When a (100) slab of PdAu2Sn6 (C2/m, #12) (15.1 Å thick layer) is calculated with r²SCAN, the DOS within ~0.2 eV of EF is 0.458 states/eV per atom.
We ran GGA-PBEsol on a (11-20) slab of Cr2SbTe6 (P-31m, #162) (7.0 Å thick layer) (remark: not the ground state) and found that its DOS within ~0.2 eV of EF is 0.656 states/eV per atom, its spin polarisation of the electronic states near the Fermi level is 25.80 % and its maximum site-projected spin moment is 2.270 μ_B.
When a (010) slab of PtPdSi (Amm2, #38) (9.3 Å thick layer) is calculated with GGA-PBEsol, the DOS within ~0.2 eV of EF is 0.278 states/eV per atom.
We ran r2SCAN+rVV10 on Ir5CuAl4 (P4/mmm, #123) and found that its DOS within ~0.2 eV of EF is 0.242 states/eV per atom.
We ran r²SCAN on La3Pt2NiSn3 (P-62m) and found that its DOS within ~0.2 eV of EF is 0.347 states/eV per atom.
We ran r2SCAN+SOC on a (10-10) slab of La2Pd6Al (P-3m1, #164) (19.8 Å thick layer) and found that its DOS within ~0.2 eV of EF is 0.344 states/eV per atom.
We ran GGA-PBEsol on a (110) slab of MnFe2Ni2 (P4/mmm, #123) (6.9 Å thick layer) (remark: doubtful) and found that its DOS within ~0.2 eV of EF is 1.275 states/eV per atom, its spin polarisation of the electronic states near the Fermi level is -36.06 % and its maximum site-projected spin moment is 3.848 μ_B.
When the (101) surface of Ta4GeSi (P4/mcc) (5.9 Å film) is calculated with r²SCAN, the DOS within ~0.2 eV of EF is 0.827 states/eV per atom.